First-principles data

Formula, Case, Method, Remark, log10(k_des/s⁻¹) of the gaseous product at 250 °C
methylated amorphous SiO₂ with 2.8 Si-CH₃/nm² and 1.4 OH/nm² (model of SiOCH), "reaction O-H* + Si3H8 → O-SiH(SiH3)2* + H2, 10 Pa gas pressure, 1.45 nm² cell", transition-state theory on rev-vdW-DF2//r2SCAN+rVV10, not checked against measurements; one patch of a glass that a learned potential made; the slab may have a lower form, 12.8
amorphous Al₂O₃ with 7.2 OH/nm², "reaction O-H* + PH3 → O-PH2* + H2, 10 Pa gas pressure, 1.11 nm² cell", transition-state theory on ωB97M-V//r2SCAN+rVV10, not checked against measurements; one patch of a glass that a learned potential made; other bonds change too; the slab has a lower form, 12.7
"H-capped silicon (100)-(2×1) surface, one H on each atom of the dimers", "reaction Si-H* + SiH3Cl → Si-Cl* + SiH4, 10 Pa gas pressure, 1.18 nm² cell", transition-state theory on optB88-vdW//r2SCAN+rVV10, not checked against measurements, 12.7
"hydroxylated monoclinic ZrO2(-111), with 4.5 bridging OH per nm²", "reaction [C4H8O]H* + Hf(NMe2)4 → [C4H8O]Hf(NMe2)3* + HNMe2 (Hf(NMe2)4 = tetrakis(dimethylamido)hafnium) at a full inhibitor layer of butanal (bound by butanal + H* → C4H9O*; 3.0 per nm²), 1.33 nm² cell, gas at 10 Pa", transition-state theory on ωB97M-V//r2SCAN+rVV10, not checked against measurements; with estimated vibrations, 12.4